Simulation summary

ZnScPdNi [F-43m, No. 216] by PBEsol → frequency of the lowest Γ-point optical mode (negative values denote imaginary frequencies) 125.4 cm^-1
Co4PtCu [P-6, No. 174] by LDA → frequency of the lowest Γ-point optical mode (negative values denote imaginary frequencies) 140.6 cm^-1